AsI3 (P-31m), sheet, 2 layers / PBE+D3(BJ) / ionization potential 6.07 eV
SrCa2PbO (P4/mmm, No. 123) / MACE-MPA-0 (machine-learned potential) / bulk modulus 50 GPa
MnNiTe2 (R3m, No. 160) / DFT-LDA / magnetic moment 0.86 μB/atom
BaSrBi3Sb3 (P-4m2) / MACE-MPA-0 (machine-learned potential) / volume 32.2 Å³/atom
ordered Mg0.6Zn0.4O (R-3m, No. 166), neutral vacant zinc site (VZn), 40-atom cell, chemical potentials of the pure elements / DFT (PBEsol) / formation energy 5.36 eV
RuNi(1 0 1) (P4/mmm, No. 123), 6.4 Å thick layer / BLYP / work function 4.44 eV
Ba2PdO3(1 0 0) (Immm, No. 71), 5.8 Å thick layer / DFT (PBE) / work function 2.94 eV
Cd3Hg2S3Se2(11-20) (R3m, No. 160), 4.3 Å thick layer / DFT (PBE) / surface energy 0.18 J/m2